Simulation summary

monoclinic SrBiO2Cl [P21/m, No. 11], treated as non-magnetic | r2SCAN+rVV10 | formation energy: -2.3 eV per atom
monoclinic Na2Mn3O6 [C2/m, No. 12] | r2SCAN+U | formation energy: -2.0 eV per atom
trigonal tellurium [P-3m1, No. 164] | r2SCAN+rVV10 | formation energy: 0.1 eV per atom; vs observed: Te (amorphous): formation enthalpy 2.7 kcal/mol (298 K, amorphous precipitate)
rhombohedral TlTeO3F3 [R3, No. 146] | r2SCAN+rVV10 | formation energy: -1.4 eV per atom
trigonal SrAlGeCl [P3m1, No. 156] | DFT-HSE06 | formation energy: -1.1 eV per atom
CsLaTe2 [P63/mmc] | DFT-PBE | formation energy: -1.5 eV per atom
tetragonal Rb2MgI4 [I4/mmm, No. 139] | DFT-r2SCAN | formation energy: -1.5 eV per atom
chalcopyrite silver aluminum diselenide [I-42d, No. 122] | DFT-r2SCAN | formation energy: -0.7 eV per atom
CsHSO4 [P1] | DFT-r2SCAN | formation energy: -1.7 eV per atom; vs observed: CsHSO4 (P21/c): formation enthalpy -1158.1 kJ/mol, or -1.7147 eV/atom (298 K)
AgPdO3 [Cmmm] | DFT-PBEsol | formation energy: -0.3 eV per atom
Zintl phase sodium thallide | DFT-PBE | formation energy: -0.1 eV per atom; vs observed: formation enthalpy -37.6 kJ/mol (B32)
trigonal RaBa3Nb2O9 [P321, No. 150] | DFT-r2SCAN | formation energy: -3.1 eV per atom
orthorhombic TlSrI3 [Cmcm, No. 63] | DFT-PBE | formation energy: -1.3 eV per atom
monoclinic SnRu2Se2I4 [C2/m, No. 12] | DFT-r2SCAN | formation energy: -0.2 eV per atom
trigonal V14Se3S25 [P3, No. 143] | r2SCAN+rVV10 | formation energy: -1.0 eV per atom
orthorhombic Sr2ZnAs2 [Ibam, No. 72] | DFT-r2SCAN | formation energy: -1.2 eV per atom
hexagonal barium fluoride [P63/mmc, No. 194] | PBE0 | formation energy: -3.9 eV per atom; vs observed: BaF2 (Fm-3m): formation enthalpy -1207.1 kJ/mol (298 K)
cubic Li2MnTl [Fm-3m, No. 225] | DFT-r2SCAN | formation energy: -0.1 eV per atom
hexagonal SrAu3 [P63/mmc, No. 194] | DFT-PBE | formation energy: -0.5 eV per atom
orthorhombic TaCoGe [Pnma, No. 62] | DFT-r2SCAN | formation energy: -0.4 eV per atom
PbTi3O7 [P21/m] | DFT-r2SCAN | formation energy: -3.0 eV per atom
trigonal NaV2F6 [P312, No. 149] | PBE+U | formation energy: -3.1 eV per atom
rhombohedral KRhS2 [R-3m, No. 166] | r2SCANh | formation energy: -1.0 eV per atom
MgCr2O7 [Pm] | DFT-PBE | formation energy: -1.9 eV per atom